DFT results

KRbSnCl6 (No. 156) was studied in DFT (r2SCAN), where its highest zone-centre vibration of the computed cell equals 308.7 cm⁻¹.
BaSrMgB2S6 (No. 8) was studied in DFT (r2SCAN), where its lowest optical phonon at the zone centre (negative if imaginary) equals -44.11 cm⁻¹, its mean electronic relative permittivity equals 4.680 and its long-wavelength refractive index (mean over directions) equals 2.163.
Within DFT (r2SCAN), MgTe (R3m) is found to have a density of 3.740 g/cm³, a mean distance to the nearest neighbour of 2.797 Å, a lattice constant a of 4.572 Å, a lattice constant c of 33.54 Å and a shortest distance from Mg to another atom of 2.795 Å. In experiments on MgTe (wurtzite, P63mc), the density is 3.85 g/cm³.
ordered In0.5Al0.5Sb (No. 115) (+1.6% biaxial strain in the (001) plane) was studied in DFT (r2SCAN), where its energy relative to the unstrained cell equals 3.694 meV/atom and its mean in-plane stress, positive in tension equals 1.132 GPa.
SrTiP2O8 (No. 12) (on the lattice of SrHfP2O8) was studied in DFT (PBEsol) (remark: without LO-TO splitting), where its highest zone-center phonon frequency equals 1147 cm⁻¹.
Within HISS, BaIr2Ru (R3m) is found to have a density of states within about 0.2 eV of the Fermi level of 0.689 states/eV per atom and a mean Fermi velocity of 4.236 10⁵ m/s.
Within DFT (r2SCAN), In4Ga3P7 (No. 160) is found to have a mean electron effective mass of 0.10 electron masses.
Within HISS, K3Bi3Te2SSe3 (No. 8) is found to have a volume of 32.0 Å³ per atom.